As2GaLiNa2(110) surface (space group Cmce), 13.9 Å film
functional: GGA-PBE
ionization potential: 4.13 eV

AlN3Sc2(100) surface (space group Cmc21), 5.3 Å film
functional: LDA
ionization potential: 3.19 eV

CuGeLa3Se7 (space group P63)
functional: HSE
calculated widest gap near the Fermi level: 2.118 eV
calculated gap between filled and empty levels: 2.118 eV
observed: band gap = 2.0 eV (hexagonal, approximate value)

CdI4Pb (space group P2/m), two-dimensional crystal, 1 layer
functional: HSE
calculated band gap: 3.17 eV

Y2Sc2Si3 (space group P-6m2), (11-20) surface, 9.4 Å film
functional: GGA-PBEsol
work function: 3.75 eV

PbSnO2 (space group P4mm), sheet, 3 layers
functional: HSE06@PBE
calculated band gap: 0.93 eV

CoNiSi4 (space group P4/mmm), Fe_Ni center, 1 in 4
functional: GGA-PBE
substitution energy: 0.21 eV

anti-CdI2-type Ti2O (space group P-3m1), (11-20) surface, 7.4 Å film
functional: LDA
remark: doubtful: it includes the strain energy of another functional's geometry
surface energy: 2.48 J/m2

HfSTe (space group P3m1), two-dimensional crystal, 3 layers
functional: r2SCAN+rVV10+SOC
density of states within about 0.2 eV of the Fermi level: 0.157 states/eV per atom

BaTiO3 (space group Amm2), neutral Ti vacancy, under +2.4% of biaxial strain in the (001) plane, 30-atom cell, from the pure elements
functional: LDA
formation energy: 15.01 eV

Ca2GeSnSr2 (space group Pmn21)
functional: RPBE+D3
remark: doubtful: it includes the strain energy of another functional's geometry
energy of mixing from SrCaSn and SrCaGe in the Pnma structure: 8.109 meV/atom

monoclinic GaAlO3 (space group C2/m), (110) surface, 11.6 Å film
functional: GGA-PBEsol
surface energy: 2.10 J/m2

tetragonal lanthanum dicarbide(001) surface, 9.8 Å film
functional: r2SCAN+D3(BJ)
remark: doubtful: it includes the strain energy of another functional's geometry
surface energy: 1.06 J/m2

Al5N6Sc (space group C2/m), P_N center (site 2 of 2), 1 in 18
functional: PET-OMat-S (machine-learned potential)
substitution energy: 4.96 eV

Al2NbO8Ta (space group Cm), Zn_Al center (site 1 of 2), 1 in 6
functional: HSE06+D3(BJ)
calculated widest gap near the Fermi level: 3.965 eV
calculated gap between filled and empty levels: 1.165 eV
net spin moment of the cell: 1 μB
largest spin moment on one atom: 0.407 μB

ordered Zr0.5Ti0.5N (space group R-3m), neutral Zr_Ti center, 28-atom cell
functional: GGA-PBEsol
density of states within about 0.4 eV of the Fermi level: 0.383 states/eV per atom

MnTe5Zn4 (space group Cm), neutral O_i center, 30-atom cell
functional: GGA-PBE
net spin moment of the cell: 15 μB
largest spin moment on one atom: 4.261 μB

AlGaIn2Sb4 (space group P-4m2)
functional: PET-OMat-S (machine-learned potential)
elastic constant C44: 29.06 GPa
Poisson's ratio (Hill average): 0.275
Vickers hardness (empirical estimate): 3.281 GPa

ordered Ge0.625Si0.375 (space group P3m1), Ga_Ge center (site 4 of 5), 1 in 45
functional: r²SCAN
remark: doubtful
substitution energy: 0.13 eV

beta-GaS (space group P63/mmc), sheet, 2 layers
functional: PBEsol+D3(BJ)
ionization potential: 5.94 eV
observed: GaS (P63/mmc): ionisation energy = 6.5 eV

ordered Sr0.5Ca0.5H2, (010) thin film, about 14 Å thick (on the ordered crystal's own axes), with Cl for the outermost H
functional: LDA
electron affinity: 2.78 eV

HfTi2ZrS8 (space group P2/m)
functional: PBE+D3(BJ)
energy of mixing from Hf3ZrS8 and Ti3ZrS8 in the P2/m structure: 8.648 meV/atom

Ga5InP6 (space group P3m1), Zn_Ga center (site 1 of 5), 20% Zn
functional: PBE+D3(BJ)
calculated widest gap near the Fermi level: 0.642 eV
calculated gap between filled and empty levels: 0.000 eV

Ni2Cu2Al3 (space group C2/m)
functional: EAM (force field)
volume: 14.0 Å³/atom

Mg2ZnPAs (space group P3m1)
functional: HSE
calculated widest gap near the Fermi level: 1.345 eV
calculated gap between filled and empty levels: 1.345 eV

AlCu2InO4(11-20) surface (space group P-3m1), 7.8 Å film
functional: PW91
remark: doubtful: it includes the strain energy of another functional's geometry
surface energy: 0.87 J/m2

B4 magnesium oxide(10-10) surface, 5.7 Å film
functional: GGA-PBEsol
surface energy: 1.34 J/m2
observed: MgO (Fm-3m): mean surface energy = 1 J/m² (298 K, in vacuum)

CuSnO2 (space group P4mm), sheet, 1 layer
functional: rev-vdW-DF2
remark: doubtful
cleavage energy: 0.28 J/m2

NaCuAs (space group P63/mmc), Ti substituting for Na, 1 in 8
functional: revPBE
remark: doubtful
density of states within about 0.4 eV of the Fermi level: 0.448 states/eV per atom

ordered W0.75Mo0.25Se2 (space group P-6m2), neutral Se_W center (site 1 of 2), 36-atom cell, from the pure elements
functional: PBE+D3(BJ)
formation energy: 4.68 eV

yttrium niobate(001) surface (space group P2/c), 10.6 Å film
functional: SevenNet-l3i5 (machine-learned potential)
surface energy: 0.80 J/m2

AlGaIn2O6 (space group P-6m2), Hg_Al center, 1 in 4
functional: GGA-PBE
lattice constant a: 3.376 Å
lattice constant c: 12.18 Å
mean distance from the doped site to its 5 nearest neighbours: 2.176 Å
change in volume per atom: 3.377 %